{"compound": "SnBeS2", "space_group": "Cm, monoclinic", "method": "PBE+D3(BJ)", "mean distance between the beryllium site and the 3 closest atoms [angstrom]": 2.088}